Calculated properties

DFT (PBEsol) run on tantalum in Im3̄m, substitutional In on the Ta site at the 1/2⟨111⟩ 71° mixed dislocation, slip vector 1/2⟨111⟩ on (110), line sense along ⟨111⟩, one defect per 8.5 Å of dislocation length finished: distance between In and its closest neighboring atom at the core = 2.89 angstrom, net charge of In at the dislocation core from Löwdin population analysis = -0.76 e, core-centre distance of the minimum-energy site = 2.4 angstrom, excess Voronoi volume of the lowest-energy site, evaluated in the undecorated dislocation core = 9.8 %
DFT (PBEsol) run on gold in Fm3̄m, substitutional In (Au site) at the 1/2⟨110⟩ dislocation of 60° character, slip vector 1/2⟨110⟩ on (111), line sense along ⟨110⟩, one defect per 8.7 Å of dislocation length finished: distance between In and its closest neighboring atom in the bulk = 2.89 angstrom, Löwdin atomic charge on In (bulk) = -1.05 e